Calculated properties

Formula; Space group; Case; Theory; Remark; Result
Co; P63/mmc; in shear on (0001) along [1-100], other stresses relaxed; PBEsol; -; "total magnetic moment per 2-atom cell at 0% shear strain 3.14 μB; total magnetic moment per 2-atom cell at 1.4% shear strain 3.14 μB; total magnetic moment per 2-atom cell at 3.5% shear strain 3.15 μB; total magnetic moment per 2-atom cell at 7% shear strain 3.15 μB; total magnetic moment per 2-atom cell at 8.8% shear strain 3.16 μB; total magnetic moment per 2-atom cell at 9.4% shear strain 3.17 μB"
bixbyite In₂O₃; Ia-3, cubic; carbon replacing oxygen (C_{O}), net spin 0 μB at charge +6 and 1 μB at charge +5; DD-r2SCAN; "it has rearranged away from the named sites; one charge is never the lowest (negative U); an unsure charge correction"; "transition level (+5/+6) above Ev 1.95 eV; transition level (+5/+6) below Ec 1.57 eV"
amorphous TiSi2O6; -; one N2 molecule, at one cell's bottleneck, in a ring of 3 Ti, 4 Si and 7 O atoms, centred 2.21 Å from the nearest atom of the undisturbed glass, closest contact N to O 2.49 Å; PBE0-D3(BJ) on r2SCAN+rVV10 geometries; "not checked against measurements; a learned potential made the glass"; "permeation barrier (highest point on the lowest-barrier path through the glass, relative to the free gas) 1.24 eV; percolation barrier for diffusion through the glass, measured from the deepest site 1.35 eV"
a shorted capacitor of polar (Pca21) ZrO2 (111) between Ru(0001) electrodes; -; 6 cation planes thick, hcp Ru strained to fit the film, abrupt single-domain model, polarization counted from cubic fluorite, with 1/2 O added for each outermost cation at its top interface; LDA on r2SCAN+rVV10 geometries; not checked against measurements; "shift in the average of the top and bottom electron barriers on switching the polarization from down to up -0.04 eV; Eup − E_down per unit area -0.54 J/m²"